formula, space group, system, theory, remark, result
TiNbRh6In4, "I4/mmm, No. 139", -, HSE06, -, density of states N(E) averaged over approximately EF ± 0.4 eV 0.390 states/eV per atom; polycrystalline shear modulus in the Voigt-Reuss-Hill approximation 64.61 GPa; Young's modulus (Voigt–Reuss–Hill average) 172.8 GPa; Γ-point frequency of the computational cell's topmost phonon branch 278.2 cm^-1; enthalpy of mixing ΔH_mix from the P4/mmm end members TiRh3In2 and NbRh3In2 10.02 meV atom⁻¹; polycrystalline Poisson's ratio ν (Hill average) 0.337
ScHf2Zn9, "C2/m, No. 12", "(100) face, thickness t = 8.4 Å", LDA, doubtful: it includes the strain energy of another functional's geometry, surface energy 2.1 J/m^2